First-principles data

wurtzite mercury(II) telluride(10-10), 12.0 Å film / r²SCAN+D4 / electron affinity: 4.38 eV; vs experimental value: HgTe (F-43m): electron affinity 5.5 eV